DFT results

| crystal | space group | functional | result |
|---|---|---|---|
| In3AsS2 | No. 71 | SevenNet-0 (machine-learned potential) | shear modulus (Hill average) 18.25 GPa; Young's modulus (Hill average) 48.88 GPa; Poisson's ratio (Hill average) 0.339; longitudinal speed of sound in a polycrystal 3.627 km/s; transverse speed of sound in a polycrystal 1.788 km/s; elastic Debye temperature 208.8 K |
| SrSc2TiO6 | P-3m1 | DFT-PBEsol | shear modulus (Hill average) 40.54 GPa; Young's modulus (Hill average) 111.6 GPa; elastic constant C11 190.8 GPa; elastic constant C12 119.4 GPa; elastic constant C13 124.1 GPa |
| Hg3Zn4Se7 | R3 | Stillinger-Weber (force field) | shear modulus (Hill average) 23.60 GPa; Young's modulus (Hill average) 62.65 GPa; elastic constant C11 94.67 GPa; elastic constant C12 44.77 GPa; elastic constant C13 42.23 GPa; elastic constant C33 97.02 GPa |
| CuCaSi3 | No. 107 | PET-MAD-S 1.6 (machine-learned potential) | shear modulus (Hill average) 37.88 GPa; Young's modulus (Hill average) 99.21 GPa; elastic constant C11 113.7 GPa; elastic constant C12 73.92 GPa; elastic constant C13 62.33 GPa; elastic constant C33 161.1 GPa |
| RbNaMg2Sb2 | P4mm | DFT-PBEsol | shear modulus (Hill average) 11.20 GPa; Young's modulus (Hill average) 28.10 GPa; elastic constant C11 56.94 GPa; elastic constant C12 6.71 GPa; elastic constant C13 12.59 GPa |
| AlInMn | No. 47 | PET-OMat-S (machine-learned potential) | shear modulus (Hill average) 51.27 GPa; Young's modulus (Hill average) 131.0 GPa; Poisson's ratio (Hill average) 0.278; longitudinal speed of sound in a polycrystal 5.315 km/s; transverse speed of sound in a polycrystal 2.950 km/s; elastic Debye temperature 370.0 K |
| NiRhMo2 | No. 123 | PET-OMat-S (machine-learned potential) | shear modulus (Hill average) 106.9 GPa; Young's modulus (Hill average) 279.8 GPa; elastic constant C11 312.4 GPa; elastic constant C12 232.6 GPa; elastic constant C13 187.5 GPa; elastic constant C33 359.1 GPa |
| Ti2AgAs3 | No. 115 | PET-OMat-S (machine-learned potential) | shear modulus (Hill average) 27.51 GPa; Young's modulus (Hill average) 75.92 GPa; elastic constant C11 149.0 GPa; elastic constant C12 104.6 GPa; elastic constant C13 69.86 GPa; elastic constant C33 161.6 GPa |
| GaInSb2 | No. 26 | DFT-PBEsol | shear modulus (Hill average) 23.81 GPa; Young's modulus (Hill average) 61.00 GPa; Poisson's ratio (Hill average) 0.281; Vickers hardness (empirical estimate) 3.595 GPa; longitudinal speed of sound in a polycrystal 3.721 km/s; transverse speed of sound in a polycrystal 2.053 km/s |
| LaCu2BiO2S2 | P4mm | DFT-r2SCAN | shear modulus (Hill average) 36.25 GPa; Young's modulus (Hill average) 95.68 GPa; elastic constant C11 172.4 GPa; elastic constant C12 56.29 GPa; elastic constant C13 60.92 GPa |
| LiTiB | No. 63 | PET-OMAD-S (machine-learned potential) | shear modulus (Hill average) 48.08 GPa; Young's modulus (Hill average) 114.2 GPa; Poisson's ratio (Hill average) 0.188; longitudinal speed of sound in a polycrystal 6.593 km/s; transverse speed of sound in a polycrystal 4.086 km/s; elastic Debye temperature 576.2 K |
| InB4P5 | Imm2 | SevenNet-0 (machine-learned potential) | shear modulus (Hill average) 43.12 GPa; Young's modulus (Hill average) 115.5 GPa; Poisson's ratio (Hill average) 0.340; Vickers hardness (empirical estimate) 6.511 GPa; longitudinal speed of sound in a polycrystal 6.876 km/s; transverse speed of sound in a polycrystal 3.388 km/s |